Computed values

| crystal | symmetry | theory | remark | formation energy from the elements [eV per atom] |
|---|---|---|---|---|
| ScTaBi2Cl2 | P2/m | PET-MAD-S 1.6 (machine-learned potential) | doubtful: it includes the strain energy of another functional's geometry | -0.66 |
| cristobalite-like BPO4 | - | DFT-PBEsol | - | -2.42 |